crystal	space group	case	theory	remark	total spin moment per cell [μB]	highest spin magnetic moment among all atomic sites [μB]
NaLaNiWO6	P21/m	Pb-on-Na substitution (PbNa), 1 of 4 replaced	GGA-PBEsol	-	7	1.447
Sn5Ge5Si6	P3m1	Sb-on-Ge substitution (SbGe) (site 5 of 5), 1 of 15 replaced	r²SCAN	doubtful	0.436	0.029
CuBC4N4	P-43m	Hg-on-B substitution (HgB), 1 of 4 replaced	LDA	-	0.999	0.185
α-Zn3V2O8	-	Ti-on-Zn substitution (Ti(Zn)) (site 2 of 2), 1 of 6 replaced	LDA+U	-	2	0.870
Ga4Al3N7	Cm	Mn-on-Al substitution (MnAl) (site 2 of 3), Mn doping level: 11.1%	r2SCAN+rVV10	-	4	3.318
Ba2LaNbO6	C2/m	P-on-O substitution (PO) (5-fold site), 1 of 24 replaced	SOGGA	-	1.001	0.300
KBaCoH6	F-43m	Eu-on-K substitution (EuK), 1 of 8 replaced	GGA-PBEsol	doubtful	7.25	6.723
InGa3Al4As8	Pm	neutral As vacancy defect (VAs) (site 6 of 8), 64 atoms per supercell	LDA	doubtful	0.248	0.070